Calculated properties

substitutional Zn (Si site) at the (110) twin boundary of NiSi in the MnP structure, with 1.47 solute atoms per square nanometre; PBEsol + Landauer transport (remark: the same calculation in r2SCAN missed its lab check on pure metals' clean boundaries; may not be converged); specific resistance added to the clean boundary's 0.030 fΩ m²; specific resistance 1.18 fΩ m²; mean electron reflection probability 42.2 %; Landauer conductance per area 0.3568 ×10¹⁵ S/m²
gas-phase dissociative electron attachment e⁻ + SiH3(NMe2) → SiH2(NMe2) + H⁻; r²SCAN-D4//ωB97X-D3(BJ) (remark: not checked against measurements); thermochemical threshold energy at 0 K 2.88 eV
gaseous TeI; PBE0-D3(BJ) (remark: spin-orbit coupling is treated only roughly); Te-I distance (centre to ligand) 2.644 Å; intrinsic atomic orbital charge on the central Te 0.04 e; Bader charge on the central Te 0.16 e
Pca21-phase Hf0.5Zr0.5O2 doped with 3.12% La and 3.12% Y (cation-site basis) and containing 1.56% compensating O vacancies (O-site basis), at zero stress, single quasirandom Hf15Zr15LaYO63 supercell without domain walls, tensor axes: 1 long axis, 3 along P (P = 0 in fluorite); PBEsol (remark: not checked against measurements); piezoelectric constant d33 -2.6 pm/V; piezoelectric constant d31 -1.7 pm/V; piezoelectric constant d32 -3.1 pm/V; piezoelectric constant d15 -2.6 pm/V; piezoelectric constant d24 8.2 pm/V; piezoelectric constant d33,f of a clamped film (along c) -4.20 pm/V
hydroxylated α-cristobalite SiO2(101) with 4.9 single silanols per nm², reaction O-H* + Si(nPr)(OMe)3 → O-Si(OMe)3* + C3H8 (first ligand exchange), 1.63 nm² simulation cell; ωB97M-V//r²SCAN+rVV10 with a CCSD(T) cluster correction (remark: r2SCAN+rVV10 missed its lab check on barriers; a higher saddle may lie on the way); activation barrier (from the adsorbed state) 2.29 eV; transition-state energy (relative to the separated reactants) 1.12 eV; reverse barrier (from the adsorbed products) 3.28 eV
wurtzite-type GaN with zinc substituted on 25% and zirconium on 25% of the cation sites, fully relaxed, single Ga24Zn12Zr12N48 SQS; LDA (remark: not checked against measurements); lattice constant a 3.289 Å; lattice constant c 5.133 Å
step SiH4* + Cl* → SiH3* + HCl* on NiSi2(111) with Si termination; RPBE//rev-vdW-DF2 (remark: not checked against measurements); reaction energy (each species adsorbed separately) 0.64 eV
clean Co(0001), ordered monolayer of the phosphonic acid C12H27O3P (R-PO(OH)2 → RPO3H* + ½ H2, R = dodecyl), surface density 4.76 molecules per nm², 1 in each cell; r²SCAN+rVV10 on rev-vdW-DF2 geometries (remark: this kind of calculation missed its lab check; such changes were mostly too negative); change in work function on coating -1.62 eV
dissociative ionization of gas-phase IrI4 by electron impact to give IrI3⁺ + I + 2e⁻; B2GP-PLYP-D3(BJ)//ωB97X-D3(BJ) (remark: not checked against measurements; includes a large, rough spin-orbit shift; a ground state's spin is unsure); thermochemical threshold energy at 0 K 10.07 eV
amorphous phase of In-Ga-Zn-O with 3:1:2 cation stoichiometry, O atom (neighbours Ga at 1.83 Å (which has 4 O), Zn at 1.86 Å (4 O), In at 2.08 Å (5 O); 3.05 Å from the defect) at an O vacancy holding one H (charge +1; as H on metal; the missing O was bonded to 2 In, 1 Ga and 1 Zn; nearest metals In at 2.0 Å, In at 2.2 Å, Ga at 2.3 Å, Zn at 2.9 Å and Ga at 3.3 Å); r²SCAN ΔSCF (remark: not checked against measurements; a learned potential made the glass; without the cell's charged background, about 0.2 eV higher per unit of positive charge); core-level O 1s binding-energy shift (relative to its element's mean in the defect-free film) 0.19 eV
surface decomposition of Al(CH3)3I* to Al(CH3)3* + I* on the Al termination of Al3Ta(110); optB88-vdW//rev-vdW-DF2 (remark: the same calculation in rev-vdW-DF2 missed its lab check; only an estimate, as no saddle converged); activation barrier from the adsorbed reactant 0.22 eV
gas-phase SnH3⁺ production via e⁻ + SnH3(NH2) → SnH3⁺ + NH2 + 2e⁻; PBE0-D3(BJ)//ωB97X-D3(BJ) (remark: not checked against measurements); thermochemical threshold energy at 0 K 10.65 eV
Nb (niobium) (space group Im-3m, no. 229), unsupported Ø 0.75 nm nanowire with [111] axial orientation, made, longitudinal transport at 300 K, 7 atoms per period; r2SCAN (remark: not checked against measurements; magnetic here, unlike the bulk, perhaps spuriously); ballistic conductance (Fermi level shifted by -0.2 eV) 8.38 G₀; ballistic conductance (Fermi level shifted by -0.1 eV) 8.33 G₀; ballistic conductance (Fermi level shifted by +0.1 eV) 6.76 G₀; ballistic conductance (Fermi level shifted by +0.2 eV) 9.00 G₀
phosphosilicate glass with one P to eight Si (modelled as Si32P4O74), reaction P-O + H2O → P-OH + H-O of one molecule with one P-O bond, at one 1.56 Å bond picked for a low transition state, with the attacked P bonded to 4 O, and the leaving O to 1 P and 1 Si at an angle of 153° to the bond, at the transition state; r²SCAN+rVV10 (remark: the glass is a bond-switching model; other bonds change too; the highest of 2 saddles; the H passes by way of another atom; a higher saddle may lie on the way); Bader charge of the attacked P 3.77 e; Bader charge of the leaving O -1.54 e; Bader charge of the molecule's O -1.44 e; Bader charge of the transferred H 0.67 e
amorphous indium-gallium oxide (3:1 In:Ga), Ga atom (bonded to 4 O; 3.54 Å from the defect) at interstitial H (charge -1; as H on metal; nearest metals Ga at 1.5 Å, Ga at 3.0 Å, In at 3.0 Å, Ga at 3.1 Å and Ga at 3.2 Å); HSE06 on r²SCAN geometries (remark: such values missed their lab check; a learned potential made the glass; usually not the lowest form at this charge); quadrupole coupling C_Q of ⁷¹Ga 15.7 MHz
Ta-doped β-Ga2O3 (C2/m, 2.5% of Ga sites substituted, 9.5×10²⁰ cm⁻³), neutral dopant in a periodic supercell, site coordinated by 6 O, undoped r2SCAN lattice parameters, without SOC; TASK on r²SCAN geometries (remark: not checked against measurements); band velocity relative to the undoped band's (corrected for the array's band folding, at the Fermi surface) 0.95; spectral weight kept by the unfolded band (at the Fermi surface) 89 %; share of the band on Ta (at the Fermi surface) 5.7 %; share of the band on the replaced atom before doping (at the Fermi surface) 1.3 %
wurtzite aluminum nitride (space group P6_3mc, no. 186), vacancy-yttrium pair (V_Al–Y_Al), net magnetization 1 μB (q = -2), 0 μB (q = -3), metastable geometry for q = -3; r2SCAN (remark: such energies were too low in their lab check); vertical emission energy if radiative (electron capture at charge -2) 1.63 eV; vertical photoionization energy (electron release from charge -3) 3.31 eV; vertical emission energy if radiative (hole capture at charge -3) 1.60 eV; vertical photoionization energy (hole release from charge -2) 3.27 eV
isolated Mn atom on substrate-free 1T-SnS2 single layer with a cross-layer S vacancy pair on nearest-neighbour top and bottom sites, transition state for permeation through the layer; r²SCAN+rVV10; deformation energy of the sheet 2.47 eV
B2 nickel monoaluminide, tungsten at the nickel position; PBEsol (remark: not checked against measurements); change in formation energy at a hydrostatic volume change of -1.5% 144 meV; change in formation energy at a hydrostatic volume change of +1.5% -136 meV; change in formation energy at -2% biaxial strain in the (001) plane 91 meV; change in formation energy at +2% biaxial strain in the (001) plane -170 meV; change in formation energy at -1% strain under uniaxial stress along [100] 15 meV; change in formation energy at +1% strain under uniaxial stress along [100] -24 meV
hydroxylated monoclinic ZrO2(-111), with 4.5 bridging OH per nm², reaction O-H* + Ru(EtCp)2 → O-Ru(EtCp)* + EtCpH (Ru(EtCp)2 = bis(ethylcyclopentadienyl)ruthenium) at a full inhibitor layer of trimethoxy(propyl)silane (bound by Si(nPr)(OMe)3 + H* → SiC5H13O2* + CH4O; 2.3 per nm²), less one molecule per cell,, 1.33 nm² cell, gas at 10 Pa; transition-state theory on HSE06-D3(BJ)//r²SCAN+rVV10 (remark: not checked against measurements; with estimated vibrations); log10 of the net rate per site in s⁻¹, ignoring competing reactions (150 °C) -23.9; log10 of the net rate per site in s⁻¹, ignoring competing reactions (250 °C) -18.9; log10 of the net rate per site in s⁻¹, ignoring competing reactions (350 °C) -16.1
Mg-for-Cu substitution at the (101)[010] symmetric tilt grain boundary in the θ phase CuAl2, optimal segregation site, A = 0.92 nm² per solute atom; r2SCAN (remark: a lower structure of the clean boundary exists); shortest Mg-Cu distance from the solute 2.54 Å; shortest Mg-Al distance from the solute 2.67 Å; Voronoi volume of the Mg solute 17.0 Å³
N occupying the oxygen site in amorphous 2:1:1 In-Ga-Zn oxide, O site originally coordinated by Zn (1.97 Å) and three In (2.16, 2.18 and 2.26 Å); HISS (remark: a learned potential made the glass; not checked against measurements, and a related check on crystals missed; one site in one model); reaction energy of filling the O vacancy (negative if favourable) (from ½N2, charge 0 when empty and -1 when filled, Fermi level at the conduction band minimum) -0.11 eV; reaction energy of filling the O vacancy (negative if favourable) (from ½N2, charge +2 when empty and -1 when filled, Fermi level at the conduction band minimum) -0.38 eV
CoSi (space group P213), Nb on Si's site; PBEsol (remark: not checked against measurements); formation energy relative to that of Nb's most stable site (extreme Co-rich limit, where a native defect costs no energy) 0.00 eV; formation energy relative to that of Nb's most stable site (extreme Si-rich limit, where a native defect costs no energy) 0.66 eV; formation energy relative to that of Nb's most stable site (chemical potentials midway between their two extremes) 0.00 eV
gaseous RuCl2(CO)3, p = 10 Pa, p(N2) = 100 Pa; PBE0-D3(BJ) (remark: not checked against measurements); log10 of the equilibrium fraction of formula units that are monomers (100 °C) -6.3; log10 of the equilibrium fraction of formula units that are monomers (200 °C) -3.4; log10 of the equilibrium fraction of formula units that are monomers (300 °C) -1.5; log10 of the equilibrium fraction of formula units that are monomers (400 °C) -0.2
BN (space group F-43m), F on N's site, neutral, 1e20 defects/cm³; HSE06 (partly with r²SCAN force constants) + T-matrix and Boltzmann transport (remark: the same calculation in r2SCAN missed its lab check; from a small supercell, whose images affect the defect strongly; rough, as a distortion around the defect is nearly unstable); lattice thermal conductivity at 200 K 461 W/(m K); lattice thermal conductivity at 400 K 310 W/(m K); lattice thermal conductivity at 600 K 270 W/(m K)
the aqueous equilibrium [Ga(NH3)3(H2O)3]³⁺ + NH3 ⇌ [Ga(NH3)4(H2O)2]³⁺ + H2O; ωB97M-V/SMD//B3LYP-D4 with 12 explicit outer waters plus a DLPNO-CCSD(T) correction found without them (remark: the same calculation in ωB97M-V/SMD missed its lab check; the method's mean absolute error on like measurements is 2.3 log units); log10 of the binding constant at 25 °C 2.7
BH3 adsorbed on the bare (110) facet of W, intact molecule, surface coverage 0.88 nm^-2; rev-vdW-DF2 (remark: the same calculation in r2SCAN+rVV10 missed its lab check; counts from the monomer, though the vapour can be largely dimers); adsorption energy (negative if bound) -3.16 eV
abstraction reaction SiBr4 + H → SiBr3 + HBr in the gas phase; ωB97M-V//ωB97X-D3(BJ); Eckart tunneling factor at the highest transition state (100 °C) 1.2; Eckart tunneling factor at the highest transition state (200 °C) 1.1; Eckart tunneling factor at the highest transition state (300 °C) 1.1; Eckart tunneling factor at the highest transition state (400 °C) 1.1
formation of GeF4 and H2 from HF and GeHF3 in aqueous solution, undissociated solutes at 1 mol L⁻¹ in pure water, no explicit solvent molecules; DLPNO-CCSD(T)/CBS//B3LYP-D4 plus ωB97M-V/SMD solvation (remark: checked against only a few measurements; the continuum hydrates HF too weakly); Gibbs energy of reaction at 25 °C 15.8 kJ/mol
Rh (rhodium) (space group Fm-3m, no. 225), (243)-oriented surface, non-reconstructed, misoriented from the (111) plane; PBEsol (remark: not checked against measurements); surface energy 2.81 J/m²
gaseous OsCp⁻, triplet, anion of: (cyclopentadienyl)osmium; ωB97X-D3(BJ) (remark: a ground state's spin is unsure); shortest Os-C distance (center to ligand) 2.112 Å; longest Os-C distance (center to ligand) 2.183 Å
gaseous MoFCl, name: chlorofluoromolybdenum; ωB97M-V//ωB97X-D3(BJ) (remark: not checked against measurements); vertical ionization energy 8.89 eV; adiabatic ionization energy 8.75 eV; vertical electron affinity 1.11 eV; adiabatic electron affinity 1.84 eV; anion vertical detachment energy 2.33 eV